Simulation summary

Formula & Case & Method & Remark & Result \\
\hline
ferroelectric Pca21-phase Hf0.5Zr0.5O2 with uncompensated V_O (3.12% of O sites) & cell and ions relaxed to zero stress, single Hf16Zr16O62 SQS cell, single-domain state, 1 along the long axis, 3 along P measured from the fluorite phase & r²SCAN+rVV10 & not checked against measurements & piezoelectric constant e33 -1.84 C/m²; piezoelectric constant e31 -1.41 C/m²; piezoelectric constant e32 -1.60 C/m²; piezoelectric constant e15 -0.21 C/m²; piezoelectric constant e24 0.67 C/m² \\
polar orthorhombic HfO2 with Ti substituting for 6.25% of the cations & single-domain (111) epitaxial film at +2% in-plane biaxial strain, single Hf30Ti2O64 SQS, 1 ∥ long axis, 3 ∥ polarization defined relative to the fluorite phase & r²SCAN & not checked against measurements & piezoelectric constant e33 -2.04 C/m²; piezoelectric constant e31 -4.27 C/m²; piezoelectric constant e32 -2.28 C/m²; piezoelectric constant e15 -0.83 C/m²; piezoelectric constant e24 0.48 C/m² \\
hexagonal wurtzite Al0.75Sc0.25N with a cation-site Si fraction of 8.33% and an anion-site C fraction of 8.33% & zero stress, one Al32Sc12Si4C4N44 special quasirandom structure (SQS), single-domain & r²SCAN & not checked against measurements & piezoelectric constant e33 2.34 C/m²; piezoelectric constant e31 -0.70 C/m²; piezoelectric constant e15 -0.22 C/m²; piezoelectric constant e31,f of a clamped film -1.89 C/m² \\
wurtzite GaN containing 2.08 at.% boron relative to total cations & zero stress, one Ga47BN48 special quasirandom structure (SQS), single-domain & GGA-PBEsol & not checked against measurements & piezoelectric constant e33 0.73 C/m²; piezoelectric constant e31 -0.42 C/m²; piezoelectric constant e15 -0.28 C/m²; piezoelectric constant e31,f of a clamped film -0.60 C/m² \\